Computed values

PbSn2S2Se (#36)
functional: HSE
calculated minimum vertical band gap: 0.527 eV

BiAsS3 (#62)
functional: GGA-PBEsol
calculated minimum vertical band gap: 0.875 eV